Computed values

Compound  Symmetry  Case  Functional  Remark  Result
bare TiN(100)  -  Cl atom (bonded to Ti of the surface; one of 2 alike) of the adsorbed product of the step TiCl3* → TiCl2* + Cl* (earlier: TiCl4 dissociates at its bond to Cl), coverage 0.86 per nm²  r2SCAN on r2SCAN+rVV10 geometries  the product may have lower forms  Cl Bader charge (ground state) -0.66 e; atoms-in-molecules (AIM) charge on Cl with the core vacancy present and its charge counted 0.00 e; Bader electron gain ΔN of the adsorbate in response to core ionization (overestimates the transferred charge) 0.49
clean Ge(100)-p(2×2) surface with asymmetric dimers  -  Cl atom (bonded to Ti, and to Ge of the surface) of intact adsorbed TiCl4, at a coverage of 0.78/nm²  r2SCAN on r2SCAN+rVV10 geometries  -  Cl Bader charge (ground state) -0.59 e; atoms-in-molecules (AIM) charge on Cl with the core vacancy present and its charge counted 0.01 e; Bader electron gain ΔN of the adsorbate in response to core ionization (overestimates the transferred charge) 0.36
ZrSi2  Cmcm  Cl migration by the interstitial mechanism, at rest Cl takes a site of Si and pushes that atom out, at the highest saddle for diffusion along [100], Cl next to 2 Zr and 8 Si, host Si displaced off the lattice sites  r2SCAN  -  partial charge on chlorine from Bader analysis -0.81 e; Bader atomic volume of chlorine 18.8 Å^3
WN  Pm-3m  Cl interstitial (Cl_i), minimum-energy configuration, Cl_N plus kicked-out N, Cl coordination 4 W + 8 N, off-lattice host N  r2SCAN  -  partial charge on chlorine from Bader analysis -0.79 e; Bader atomic volume of chlorine 15.0 Å^3
CoSi  P213  Cl migration by the interstitial mechanism, at the highest saddle for diffusion in three dimensions, Cl next to 2 Co and 3 Si, host Co displaced off the lattice sites  r2SCAN  -  partial charge on chlorine from Bader analysis -1.02 e; Bader atomic volume of chlorine 13.1 Å^3
(100)-oriented Si0.5Ge0.5 with a bare surface (tilted dimers, p(2×2) superstructure)  -  Cl atom (bonded to Al, and to Si of the surface) of intact adsorbed AlMe2Cl, at a coverage of 0.82/nm²  r2SCAN on r2SCAN+rVV10 geometries  one random arrangement of the alloy; at best metastable, as a reacted form is lower  Cl Bader charge (ground state) -0.81 e; atoms-in-molecules (AIM) charge on Cl with the core vacancy present and its charge counted -0.09 e; Bader electron gain ΔN of the adsorbate in response to core ionization (overestimates the transferred charge) 0.25
low-cristobalite SiO2(101) covered with OCH3 at an areal density of 4.9 nm⁻²  -  Cl atom (in AlCl2; bonded to Al; one of 2 alike) of reacted AlCl3 (split into AlCl2 (on O) and CH3Cl (with CH3 from the slab, with no bond to the surface)), at a coverage of 0.61/nm²  r2SCAN on r2SCAN+rVV10 geometries  other products may be lower  Cl Bader charge (ground state) -0.80 e; atoms-in-molecules (AIM) charge on Cl with the core vacancy present and its charge counted 0.02 e; Bader electron gain ΔN of the adsorbate in response to core ionization (overestimates the transferred charge) 0.14
fluorinated wurtzite ZnO(10-10) (F coverage 11.9 nm⁻²)  -  Cl atom (bonded to 3 Zn of the surface) of reacted TiCl4 (split into Cl3Ti (on F, O and Zn) and Cl (on Zn)), at a coverage of 0.75/nm²  r2SCAN on r2SCAN+rVV10 geometries  the surface is metastable, as it has a lower form; other products may be lower  Cl Bader charge (ground state) -0.59 e; atoms-in-molecules (AIM) charge on Cl with the core vacancy present and its charge counted 0.04 e; Bader electron gain ΔN of the adsorbate in response to core ionization (overestimates the transferred charge) 0.29
bare GaAs(110)  -  Cl atom (in Cl3Si; bonded to Si; one of 6 alike) of the adsorbed product of the step Si2Cl6 → SiCl3* + SiCl3* (SiCl3 = trichlorosilyl), coverage 0.74 per nm²  r2SCAN on r2SCAN+rVV10 geometries  the product may have lower forms  Cl Bader charge (ground state) -0.74 e; atoms-in-molecules (AIM) charge on Cl with the core vacancy present and its charge counted -0.04 e; Bader electron gain ΔN of the adsorbate in response to core ionization (overestimates the transferred charge) 0.26; range of initial-state Cl 2p3/2 core-level shifts among like atoms (max − min) 0.99 eV